We ran r²SCAN on an O atom (bonded to 3 In and 1 Zn; 2.97 Å from the defect) at an O vacancy holding one H (charge +1; as H on metal; the missing O was bonded to 3 In; nearest metals In at 1.9 Å, In at 2.3 Å, In at 2.6 Å, Zn at 3.3 Å and Zn at 3.3 Å) in a-InZnO (In:Zn = 1:1) (remark: such values missed their lab check; a learned potential made the glass; includes a lasting rearrangement of the glass) and found that its ¹⁷O C_Q is 1.37 MHz and its quadrupolar asymmetry parameter η_Q is 0.41. We ran HSE06 on r2SCAN geometries on an O atom (bonded to 4 In at 2.14 to 2.39 Å) in a-InZnO (In:Zn = 5:1) (sample 6, generated by quenching, no defect introduced) (remark: such values missed their lab check; a learned potential made the glass) and found that its ¹⁷O C_Q is 2.22 MHz. When an O atom (bonded to 3 In; 1.70 Å from the defect) at interstitial H (charge -1; as a hydroxyl; nearest metals In at 2.6 Å, In at 2.6 Å, In at 3.0 Å, In at 3.0 Å and Ga at 3.2 Å) in a-InGaO (In:Ga = 3:1) is calculated with r²SCAN (remark: such values missed their lab check; a learned potential made the glass; it may ionize in a larger cell; metals trap two of the electrons, and in HSE06 such forms are almost never as stable as charge +1; includes a lasting rearrangement of the glass), the ¹⁷O C_Q is 3.39 MHz and the quadrupolar asymmetry parameter η_Q is 0.77. When an O atom (bonded to 1 In and 3 Zn; 3.34 Å from the defect) at an O vacancy holding one H (charge +1; as H on metal; the missing O was bonded to 2 In and 2 Zn; nearest metals Zn at 1.9 Å, Zn at 2.2 Å, In at 2.4 Å, In at 2.4 Å and Zn at 3.1 Å) in a-InZnO (In:Zn = 1:3) is calculated with LAK on r2SCAN geometries (remark: such values missed their lab check; a learned potential made the glass), the ¹⁷O C_Q is -2.49 MHz. When an O atom (bonded to 4 In at 2.10 to 2.31 Å) (the lower in coupling of 2 such) in non-crystalline In2O3 (sample 5, generated by quenching, no defect introduced) is calculated with HSE06 on r2SCAN geometries (remark: such values missed their lab check; a learned potential made the glass), the ¹⁷O C_Q is 2.62 MHz. When an O atom (neighbours Ga at 1.85 Å (which has 4 O), Ga at 1.95 Å (4 O), Ga at 1.97 Å (4 O); 2.09 Å from the defect) at an O vacancy (charge +2; the missing O was bonded to 2 Ga and 1 Zn; nearest metals Ga at 1.9 Å, Zn at 2.3 Å, Ga at 2.6 Å, Zn at 3.2 Å and Zn at 3.2 Å) in amorphous oxide with a metal composition of In:Ga:Zn = 1:2:1 is calculated with HSE06 on r2SCAN geometries (remark: such values missed their lab check; a learned potential made the glass), the ¹⁷O C_Q is 6.45 MHz and the quadrupolar asymmetry parameter η_Q is 0.06. We ran r²SCAN on an O atom (bonded to 1 In, 1 Ga and 2 Zn; 2.75 Å from the defect) at interstitial H (charge -1; as a hydroxyl; nearest metals Zn at 2.3 Å, Zn at 2.4 Å, Ga at 2.5 Å, Ga at 2.6 Å and Zn at 2.7 Å) in amorphous oxide with a metal composition of In:Ga:Zn = 2:3:1 (remark: such values missed their lab check; a learned potential made the glass; metals trap two of the electrons, and in HSE06 such forms are almost never as stable as charge +1) and found that its ¹⁷O C_Q is 2.35 MHz and its quadrupolar asymmetry parameter η_Q is 0.61. We ran r²SCAN on an O atom (bonded to 2 In and 2 Zn; to 2 In and 1 Zn without the defect; 3.43 Å from the defect) at interstitial H (charge -1; as a hydroxyl; nearest metals Zn at 2.5 Å, Zn at 2.8 Å, In at 2.8 Å, In at 2.8 Å and Zn at 2.8 Å) in amorphous oxide with a metal composition of In:Ga:Zn = 5:1:3 (remark: such values missed their lab check; a learned potential made the glass; it may ionize in a larger cell; metals trap two of the electrons, and in HSE06 such forms are almost never as stable as charge +1; includes a lasting rearrangement of the glass) and found that its ¹⁷O C_Q is -3.62 MHz and its quadrupolar asymmetry parameter η_Q is 0.35.